PBE gives the (100) surface of C1 Hf1 Si1 Ti1 in Pmn21, no. 31 (7.6 Å film) a work function of 3.25 eV.

PBE gives the (100) surface of rutile VO2 in P42/mnm (9.1 Å film) a work function of 5.61 eV. In experiments on VO2 (P21/c), the work function is 4.81 eV.

PBE predicts that the (11-20) surface of Ga1 Hf1 Li1 in P-6m2, no. 187 (11.0 Å film) has a work function of 3.94 eV.

PBEsol predicts that the (001) surface of MgCuAl2 in Cmcm (10.7 Å film) has a work function of 4.24 eV.

PW91 predicts that the (110) surface of Cu1 Y1 in Pm-3m, no. 221 (7.3 Å film) has a work function of 2.71 eV.

LDA gives the (001) surface of Fe1 S4 Ti2 in C2/m, no. 12 (5.0 Å film) (remark: doubtful) a work function of 5.31 eV.

PBE predicts that the (100) surface of KNiFeAs2 in I-4m2 (3.8 Å film) (remark: doubtful) has a work function of 4.33 eV.

PBEsol+SOC gives the (110) surface of Al1 Ga1 Ti2 in Pmmm, no. 47 (6.9 Å film) a work function of 4.37 eV.